BiPd2 (space group I4/mmm, #139), (112)-oriented surface by DFT (r2SCAN) → work function φ 4.24 eV
Lu3TlC (space group Pm-3m), (110) surface by DFT (r2SCAN) → work function φ 2.44 eV